{"formula": "H2O2* dissociation to 2 OH* on the Ir(111) surface covered with 2.9 PF3 per nm²", "case": "1.03 nm² cell", "xc": "RPBE//rev-vdW-DF2", "remark": "not checked against measurements", "reaction energy with each species adsorbed separately [eV]": -1.88}
{"formula": "splitting of C2H5* into co-products CH3* and CH2* on the (100) face of rhodium", "xc": "rev-vdW-DF2", "remark": "not checked against measurements", "reaction energy with each species adsorbed separately [eV]": -0.03}
{"formula": "surface reaction CH2CNH* → CH2CN* + H* over η2-CuAl(001) (Al/Cu termination, b < c < a setting)", "xc": "r²SCAN+rVV10//rev-vdW-DF2", "remark": "not checked against measurements", "reaction energy with each species adsorbed separately [eV]": 0.35}
{"formula": "reaction Al(iPr-amd)* → Al* + iPr-amd* on Al-terminated NiAl(100)", "case": "iPr-amd: N,N'-diisopropylacetamidinate", "xc": "RPBE//rev-vdW-DF2", "remark": "this method puts whole depositions too far uphill", "reaction energy with each species adsorbed separately [eV]": -1.21}
{"formula": "low-cristobalite SiO2(101) carrying 4.9 single (Q³) SiOH groups per 100 Å²", "case": "reaction O-AlMe(OiPr)* + N2H4 → O-Al(OiPr)(NHNH2)* + CH4 (co-reactant's ligand exchange; following O-H* + AlMe2(OiPr) → O-AlMe(OiPr)* + CH4; the grafted Al is bonded to one O and one OH of the surface), 1.63 nm² cell", "xc": "HSE06-D3(BJ)//r²SCAN+rVV10 with a ωB97M-V cluster correction", "remark": "not checked against measurements", "energy of the separated products relative to the separated reactants [eV]": -0.67, "relative energy of the adsorbed product state before desorption (separated reactants = 0) [eV]": -0.84, "desorption energy of the gas-phase product [eV]": 0.17}
{"formula": "the reaction CH3CHCH2N(CH3)CH3* → CH3N(CH3)CH2CHCH2* + H* on Al/Cu-terminated θ-CuAl2(101)", "xc": "RPBE//rev-vdW-DF2", "remark": "not checked against measurements", "reaction energy with each species adsorbed separately [eV]": 0.34}
{"formula": "amorphous-phase Al2SiO5", "case": "reaction Al-O + HCl → Al-Cl + H-O of one molecule with one Al-O bond, at one 1.92 Å bond picked for a low transition state, with the attacked Al bonded to 5 O, and the leaving O to 3 Al at angles of 124° and 127° to the bond", "xc": "r²SCAN on r²SCAN+rVV10 geometries", "remark": "the same calculation in r2SCAN+rVV10 missed its lab check on reaction energies; a learned potential made the glass; the search is unsure in glasses with a metal", "reaction energy ΔE referenced to the isolated molecule and the bare glass, negative if favorable [eV]": -0.68}
{"formula": "scission of surface-bound Hf(NH2)I4 into surface-bound HfI4 and NH2 on the Hf/N termination of HfN(100)", "xc": "rev-vdW-DF2", "remark": "this method puts whole depositions too far uphill", "reaction energy with each species adsorbed separately [eV]": -0.08}
{"formula": "clean InN (11-20) facet", "case": "reaction In(CH3)3(g) → In(CH3)2* + CH3* (dissociative adsorption; In(CH3)2 goes to the N atom and CH3 to the In atom) at two bonded surface atoms (bare In and bare N), 1.40 nm² cell", "xc": "ωB97M-V//r²SCAN+rVV10", "remark": "not checked against measurements", "product energy referenced to the separated reactants [eV]": -2.26}
{"formula": "hydroxylated wurtzite ZnO(0001) (5.6 bridging OH nm⁻²)", "case": "reaction OH* + N2H4 → NHNH2* + H2O (surface group's replacement), 1.08 nm² cell", "xc": "RPBE//r²SCAN+rVV10", "remark": "not checked against measurements; the polar slab has an unscreened field", "reaction energy for the lowest-energy site found, between separated reactants and separated products [eV]": -0.20}
{"formula": "borophosphosilicate glass with three B and two P to 14 Si (modelled as Si28B6P4O75)", "case": "reaction Si-O + HCl → Si-Cl + H-O of one molecule with one Si-O bond, at one 1.6 Å bond picked as typical, with the attacked Si bonded to 4 O, and the leaving O to 2 Si at an angle of 138° to the bond", "xc": "PBE0-D3(BJ) on r²SCAN+rVV10 geometries", "remark": "the same calculation in r2SCAN+rVV10 missed its lab check on reaction energies; the glass is a bond-switching model; the attacked bond doesn't fully break", "reaction energy ΔE referenced to the isolated molecule and the bare glass, negative if favorable [eV]": 1.27}
{"formula": "amorphous-phase WO3", "case": "reaction W-O + HBr → W-Br + H-O of one molecule with one W-O bond, at one 2.02 Å bond picked for a low transition state, with the attacked W bonded to 5 O, and the leaving O to 2 W at an angle of 145° to the bond", "xc": "r²SCAN+rVV10", "remark": "this method missed its lab check on reaction energies; a learned potential made the glass; other bonds change too; its cells are open ones, with large voids; the search is unsure in glasses with a metal; the molecule splits at another bond first; the attacked bond doesn't fully break", "reaction energy ΔE referenced to the isolated molecule and the bare glass, negative if favorable [eV]": -0.86}